Calculated properties

Calculations on Sr on Ga's site in wurtzite GaN in P63mc (charge +1, spin 1, about Cs symmetry, nucleus: N with 4 Ga at 1.92 to 1.96 Å, 2.84 Å from the atom with the most spin, mean of 2 alike) with HSE06 hybrid DFT yield a ¹⁴N Fermi contact hyperfine constant of 2.41 MHz, an axial part b of the ¹⁴N hyperfine interaction (A∥ = a$_{iso}$ + 2b) of 1.73 MHz, a C$_{Q}$(¹⁴N) of 0.23 MHz, a quadrupole asymmetry parameter of 0.49, a Voronoi spin population of the atom of 0.061 electrons and a s-orbital spin population in the atom's PAW sphere of 0.003 electrons.
Calculations on a defect pair of Al-site Sc and Al-site Zr in wurtzite AlN (charge -1, spin 1, about Cs symmetry, nucleus: N with 2 Al at 1.80 Å, 1 Zr at 2.09 Å and 1 Sc at 2.12 Å, 2.09 Å from the atom with the most spin) with HSE06 hybrid DFT yield a ¹⁴N Fermi contact hyperfine constant of -2.54 MHz, an axial part b of the ¹⁴N hyperfine interaction (A∥ = a$_{iso}$ + 2b) of -0.83 MHz, a Voronoi spin population of the atom of 0.085 electrons, a s-orbital spin population in the atom's PAW sphere of -0.002 electrons and a spin-up minus spin-down p occupation in the atom's PAW sphere of 0.001 electrons.